Na6B2Se5S (space group P1) was studied in PET-OMat-S (machine-learned potential), where its bulk modulus equals 15 GPa. Within r²SCAN, ordered ScAuSn$_{0.5}$Ge$_{0.5}$ (space group P$\bar{4}$m2) is found to have a bulk modulus of 104 GPa. Within SevenNet-l3i5 (machine-learned potential), HfVPt5NiSi8 (space group Pm) is found to have a bulk modulus of 159 GPa. Within PET-OMAD-S (machine-learned potential), TiSnSe$_4$ (titanium tin selenide) (space group Imma) is found to have a bulk modulus of 36 GPa. Na$_2$PdAs$_2$ (sodium palladium arsenide) (space group Cmcm) was studied in PET-MAD-S 1.6+D3(BJ) (machine-learned potential), where its bulk modulus equals 31 GPa. Within SevenNet-0 (machine-learned potential), ordered In$_{0.5}$Ga$_{0.5}$P$_{0.5}$As$_{0.5}$ (space group I2$_1$2$_1$2$_1$) is found to have a bulk modulus of 59 GPa. Within GGA-PBEsol, CrFeAs (chromium iron arsenide) (space group P4/nmm) (remark: doubtful) is found to have a bulk modulus of 178 GPa. Ge18SnSi (space group Cm) was studied in PET-OMat-S (machine-learned potential), where its bulk modulus equals 55 GPa. Within SevenNet-0 (machine-learned potential), ordered CuIn$_{0.5}$Al$_{0.5}$O$_2$ (space group P$\bar{3}$m1) is found to have a bulk modulus of 139 GPa. Within PET-OMAD-S (machine-learned potential), SrAg2Hg (space group Cmcm) is found to have a bulk modulus of 53 GPa. YInV$_2$O$_8$ (yttrium indium vanadium oxide) (space group I$\bar{4}$) was studied in PET-MAD-S 1.6 (machine-learned potential), where its bulk modulus equals 157 GPa. Within GGA-PBEsol, Si3GeC2 (space group Cc) is found to have a bulk modulus of 152 GPa.